First-principles data

[ωB97X-D3(BJ)] the gas-phase reaction Hf(N(CH3)2)3Cp + cyclo[CH2SiH2CH2SiH2] → Hf(CH2SiH2CH2SiH2(cyclo[CHCHCHCHCH]))(N(CH3)2)3, second reactant: a molecular model of a carbosilane ring of two Si; surface modeled: a low-k organosilicate: entropy of reaction at 298 K and 1 bar = -163.6 J/(mol K), zero-point energy correction to the reaction enthalpy = 1.4 kJ mol⁻¹
[DFT-r2SCAN] rock salt MgO, Li-for-Mg substitution next to a B-for-Mg substitution (Li_Mg–B_Mg), q = 0 (remark: such values missed their lab check, which had only other elements): initial-state Mg 2p core-level binding-energy shift relative to the perfect crystal, averaged over 2 atoms 2.5 Å from the defect center = 0.37 eV, initial-state Mg 2p core-level binding energy shift relative to the pristine crystal for an atom 3.2 Å from the defect center = 0.39 eV, initial-state Mg 2p core-level binding energy shift relative to the pristine crystal for an atom 3.4 Å from the defect center = -0.04 eV, initial-state Mg 2p core-level binding-energy shift relative to the perfect crystal, averaged over 2 atoms 3.7 Å from the defect center = -0.10 eV, initial-state Mg 2p core-level binding energy shift relative to the pristine crystal for an atom 3.9 Å from the defect center = -0.04 eV, initial-state Mg 2p core-level binding energy shift relative to the pristine crystal for an atom 4.5 Å from the defect center = 0.47 eV
[ωB97M-V/SMD//B3LYP-D4] third transition state in the aqueous cleavage of the Si-Si bond of SiH3-SiH3 (a cluster model of silicon) by OH⁻, 1 further explicit water, etchant at 1 mol/L, associative path; at this point: H transfer: IAO partial charge of the central Si = 1.01 e, IAO charge on the leaving Si = -0.05 e
[rev-vdW-DF2] parallel-stacked bilayer CdCl2 sliding from AbC AbC to AbC BcA, stacking sequence read from the bottom up, capital letters denote anions (remark: not checked against measurements; this method probably binds layers somewhat too strongly): E_b (AbC AbC) = 11.84 meV/Å², barrier to interlayer sliding from the AbC AbC stacking order = 13.13 meV per unit cell, interlayer sliding barrier per area (AbC AbC start) = 1.032 meV/Å², sliding barrier out of AbC BcA stacking = 12.72 meV per unit cell
[r2SCAN+rVV10] (100) facet of LiF, ligand transfer F* + Htfac → tfac* + HF (tfac = trifluoroacetylacetonate), which hands tfac to a top Li atom (originally bonded to 5 F), 1.18 nm² slab cell (remark: the saddle may be that of another motion): zero-point correction to the activation barrier from the adsorbed state = -0.01 eV, ΔZPE‡ (separated reactants → TS) = -0.01 eV
[rev-vdW-DF2//r2SCAN+rVV10] amorphous Si3N4 with NH2 and NH surface densities of 4.3 and 4.3 nm⁻², etch step (*N)3Si(NH2) + HCl(g) → (*N)3SiCl + NH3(g) (HCl replacing NH2), at the Si atom initially coordinated to four N atoms at 1.73, 1.73, 1.79 and 1.79 Å, breaking the 1.73 Å bond, 1.16 nm² supercell (remark: not checked against measurements; its edge-sharing tetrahedra may be unusually reactive; one patch of a glass that a learned potential made; one site of one small amorphous model; the surface is metastable, as it has a lower form): ΔE (separated reactants → separated products) = -0.48 eV, reaction energy from separated reactants to adsorbed products = -0.97 eV, desorption energy E_des of the volatile product = 0.48 eV
[rev-vdW-DF2] Mo-substitutional P in freestanding ML 2H-MoS2 (remark: such values missed their lab check): ε(+/0) − E_v = 0.02 eV, E_c − ε(+/0) = 1.70 eV, (+1/0) charge transition level relative to the vacuum level = -6.14 eV, ε(0/−) − E_v = 0.94 eV, E_c − ε(0/−) = 0.79 eV, (0/-1) charge transition level relative to the vacuum level = -5.22 eV
[r2SCAN molecular dynamics] initially bare cubic TaN(100), then modified (N replaced by 3 F: 5.2 per nm²), recoil ejection of F from the surface, single trajectory, topmost F bonded to 2 Ta atoms of the slab and given 6.396 eV of kinetic energy along the outward normal, 0.77 nm² supercell, T = 0 K (remark: the fragment may still share charge with the slab where its flight was stopped): peak magnitude of the restoring force acting on the F recoil = 2.70 eV/Å, upward displacement of the F atom at maximum force = 0.63 angstrom, off-normal flight angle at the point of F escape = 8 °, lateral kinetic energy of the F atom as it clears the surface = 0.03 eV, total kinetic energy of the slab atoms at the moment the F comes clear = 0.15 eV, largest substrate-atom displacement u_max at the instant the emitted F gets clear = 0.23 angstrom
[RPBE//rev-vdW-DF2] the reaction SiH4* → SiH3* + H* on Ru/Si-terminated CsCl-type RuSi(110) precovered with 6.2 CO per nm², 0.97 nm² cell: E_a,rev (from separately adsorbed products) = 0.91 eV, E_TS − E(gas-phase reactant) = 0.67 eV, transition-state energy relative to that on the clean surface, both referenced to the gas phase = 1.20 eV
[RPBE//rev-vdW-DF2] the reaction PO* → O* + P* on Rh(100): transition-state energy relative to the adsorbed reactant = 1.78 eV
[DFT-r2SCAN] a-InGaZnO (In:Ga:Zn = 4:1:1), interstitial H (charge +1) (remark: not checked against measurements; a learned potential made the glass; with the core hole its sign may differ; some sites aren't minima in HSE06; some sites include a lasting rearrangement of the glass): 1σ scatter in the initial-state O 1s XPS binding-energy shift among 30 sites, each averaged over the O within 4 Å of the defect other than hydroxyl O, relative to the same atoms without it = 0.08 eV
[r2SCAN ΔSCF] TaN(001)/a-HfO2/TaN(001) stack with 4.8 extra O atoms per nm², added O atom (bonded to 4 Ta at 1.99 to 2.07 Å; 3.2 Å into the electrode from the electrode's outer plane) at interstitial O (3.2 Å into the electrode from the electrode's outer plane) in a stack (remark: atoms' shifts narrowly missed their lab check; one small model of the interface; the stack has a lower, rebuilt form; includes a wider rearrangement of the stack): O 1s BE (vs. E_F, calibrated to one measured line) = 531.46 eV
[r2SCAN ΔSCF on r2SCAN+rVV10 geometries] Si0.5Ge0.5(100), with OH on each dimer's Si and H on its Ge, on alternate sides of the row, Ru atom (bonded to 4 O) of intact adsorbed RuO4, coverage 0.82 per nm² (remark: not checked against measurements; one random arrangement of the alloy; at best metastable, as a reacted form is lower; a bond of the surface opens; less sure, as electrons probably drifted into a level that the hole pulls down; less sure for a transition metal in a compound): XPS chemical shift of Ru 3d5/2 vs. Ru bonded to 4 O in RuO4(g) = -6.96 eV, screening contribution to the Ru 3d5/2 binding energy shift with respect to Ru bound to 4 O atoms in gaseous RuO4 = -3.17 eV
[PBE0-D3(BJ) on r2SCAN+rVV10 geometries] non-crystalline InGaZnO4, reaction Zn-O + HCl → Zn-Cl + H-O of one molecule with one Zn-O bond, one typical scissile bond of 1.98 Å, first coordination shell of the attacked Zn: 4 O, of the leaving O: 3 Zn, 1 In at 86°, 109° and 114° from the bond (remark: the same calculation in r2SCAN+rVV10 missed its lab check on reaction energies; a learned potential made the glass; other bonds change too; the search is unsure in glasses with a metal; the molecule falls apart with no barrier; the attacked bond doesn't fully break; includes a lasting rearrangement of the glass): ΔE_r with respect to the isolated gas molecule and the empty glass host (exothermic if < 0) = 0.62 eV
[rev-vdW-DF2] p(2×2) asymmetric-dimer phase of bare Ge(100), band of the wag of CH2 bonded to C and N (mixed with the umbrella of CH3 bonded to C; 4 modes per cell) at the reacting site after the step Hf(NEtMe)4 → Hf(NEtMe)3* + NEtMe*, 1.3 nm² per periodic cell (remark: the product may have lower forms): harmonic vibrational frequency (intensity-weighted average) = 1335 cm^-1
[DFT-r2SCAN] a-InGaZnO (In:Ga:Zn = 10:1:1), In atom (bonded to 6 O; 2.74 Å from the defect) at interstitial H (charge +1; as a hydroxyl; nearest metals In at 2.7 Å, In at 2.7 Å, In at 2.7 Å, In at 3.2 Å and In at 3.2 Å) (remark: such values missed their lab check, which had only other elements; a learned potential made the glass; the structure isn't a minimum in HSE06): ¹¹⁵In quadrupole coupling C_Q (eQV_zz/h) = 306 MHz, electric field gradient asymmetry parameter = 0.32